MGGAC predicts that a 2D sheet of NiTeS in #156 (1L nanosheet) has a DOS within ~0.2 eV of E_F of 0.397 states/eV per atom.

HSE12s predicts that the (10-10) surface of Mo3Co3Al2 in R32 (8.0 Å film) has a DOS within ~0.2 eV of E_F of 0.588 states/eV per atom.

r2SCAN meta-GGA gives Rh3Cr (0001) in #194 (6.3 Å thick film) (remark: doubtful) a DOS within ~0.2 eV of E_F of 1.168 states/eV per atom, a spin polarization ratio near the Fermi energy of 44.14 % and a highest spin magnetic moment among all atomic sites of 3.450 μB.

HSEsol gives AgAuMn (110) in #107 (7.1 Å thick film) a DOS within ~0.2 eV of E_F of 0.319 states/eV per atom, a spin polarization ratio near the Fermi energy of -3.40 % and a highest spin magnetic moment among all atomic sites of 4.595 μB.

r2SCAN meta-GGA gives Cu3Au2 in #139 a DOS within ~0.2 eV of E_F of 0.288 states/eV per atom.

r²SCAN+D3(BJ)-ATM predicts that the (010) surface of Rh5Cu in C2/m (5.6 Å film) has a DOS within ~0.2 eV of E_F of 1.695 states/eV per atom.

DFT (PBEsol) gives Ni5Fe3 in #160 a DOS within ~0.2 eV of E_F of 1.242 states/eV per atom, a spin polarization ratio near the Fermi energy of -50.63 % and a highest spin magnetic moment among all atomic sites of 2.458 μB.

DFT (PBEsol) gives a (110) film of ScAuAg (about 7 Å thick, with Pd for the outermost Ag) (remark: doubtful) a DOS within ~0.2 eV of E_F of 0.600 states/eV per atom.

BEEF-vdW gives Zn4Rh2Y (100) in #136 (3.7 Å thick film) a DOS within ~0.2 eV of E_F of 0.376 states/eV per atom.

HSE06 hybrid DFT gives the (11-20) surface of BaAgZn2 in R3m (9.0 Å film) a DOS within ~0.2 eV of E_F of 0.664 states/eV per atom.

r²SCAN+rVV10 predicts that Pd3Pt5 in #123 has a DOS within ~0.2 eV of E_F of 1.784 states/eV per atom.

r2SCAN meta-GGA gives the (10-10) surface of Sc4Pd2AgIn in R-3m (6.8 Å film) a DOS within ~0.2 eV of E_F of 0.672 states/eV per atom.

DFT (PBEsol) gives Zn2Co3Nb2 (0001) in #166 (12.6 Å thick film) a DOS within ~0.2 eV of E_F of 0.547 states/eV per atom, a spin polarization ratio near the Fermi energy of 20.54 % and a highest spin magnetic moment among all atomic sites of 0.636 μB.

SOGGA gives PdNbTi2 (110) in #123 (11.2 Å thick film) a DOS within ~0.2 eV of E_F of 1.329 states/eV per atom.

PBEsol+D3(BJ) gives AgSnBi in R-3m a DOS within ~0.2 eV of E_F of 0.304 states/eV per atom.

DFT (PBEsol) predicts that Ni2PdB (001) in #63 (13.3 Å thick film) has a DOS within ~0.2 eV of E_F of 0.652 states/eV per atom.

HSE12+SOC gives a (100) slab of AgMgSr (thickness ≈ 9 Å, indices referred to the ordered cell, Hg substituted for the outermost Ag) (remark: doubtful) a DOS within ~0.2 eV of E_F of 0.619 states/eV per atom.

DFT-LDA gives Mn2Ge (10-10) in #194 (14.2 Å thick film) a DOS within ~0.2 eV of E_F of 1.143 states/eV per atom, a spin polarization ratio near the Fermi energy of -7.25 % and a highest spin magnetic moment among all atomic sites of 3.196 μB.

r2SCAN meta-GGA gives the (001) surface of CaMg4Au2 in P42/mnm (6.7 Å film) (remark: doubtful) a DOS within ~0.2 eV of E_F of 0.494 states/eV per atom.

DFT (PBEsol) gives the (10-11) surface of Mg4YCu2 in R-3m (4.1 Å film) a DOS within ~0.2 eV of E_F of 0.675 states/eV per atom.

DFT (PBEsol) gives a (100) film of VTaC2 (about 13 Å thick, with Cr for the outermost V) a DOS within ~0.2 eV of E_F of 0.556 states/eV per atom.

DFT (PBEsol) predicts that Al4Co3 (10-11) in #166 (6.8 Å thick film) has a DOS within ~0.2 eV of E_F of 0.669 states/eV per atom, a spin polarization ratio near the Fermi energy of -17.32 % and a highest spin magnetic moment among all atomic sites of 0.791 μB.

HSE06 hybrid DFT gives Ag3Ba2Se2S2 (100) in #139 (9.5 Å thick film) a DOS within ~0.2 eV of E_F of 0.191 states/eV per atom.

r2SCAN meta-GGA predicts that SrZrPd2 in P4/mmm has a DOS within ~0.2 eV of E_F of 0.591 states/eV per atom and an average v_F of 4.277 10⁵ m/s.

DFT (PBEsol) predicts that Ni5Pt in #123 has a DOS within ~0.2 eV of E_F of 1.656 states/eV per atom, a spin polarization ratio near the Fermi energy of -74.03 % and a highest spin magnetic moment among all atomic sites of 0.702 μB.

HSE06 hybrid DFT predicts that WVNb2 in #225 has a DOS within ~0.2 eV of E_F of 1.054 states/eV per atom and an average v_F of 6.095 10⁵ m/s.

DFT (PBEsol) gives Zr2TiN in Immm a DOS within ~0.2 eV of E_F of 0.763 states/eV per atom, an average v_F of 2.924 10⁵ m/s, a G_VRH of 70.39 GPa, a Young's modulus (Voigt–Reuss–Hill average) of 182.4 GPa, a Poisson's ratio (Voigt–Reuss–Hill average) of 0.295 and a longitudinal wave velocity of the polycrystalline aggregate of 6.272 km s⁻¹.

HSE06 hybrid DFT predicts that Al2IrTi in #119 has a DOS within ~0.2 eV of E_F of 0.349 states/eV per atom and an average v_F of 5.670 10⁵ m/s.

DFT (PBEsol) gives the (10-10) surface of Zr6CuAs2 in P-62m (12.8 Å film) a DOS within ~0.2 eV of E_F of 1.036 states/eV per atom.

DFT (PBEsol) predicts that the (010) surface of Y3Au4Ga2 in C2/m (6.8 Å film) has a DOS within ~0.2 eV of E_F of 0.588 states/eV per atom.

DFT-LDA gives Zn4Cu4Hf in #139 a DOS within ~0.2 eV of E_F of 0.318 states/eV per atom.

DFT (PBEsol) gives NiPdCo4 (11-20) in #156 (6.3 Å thick film) a DOS within ~0.2 eV of E_F of 1.154 states/eV per atom, a spin polarization ratio near the Fermi energy of -71.41 % and a highest spin magnetic moment among all atomic sites of 1.979 μB.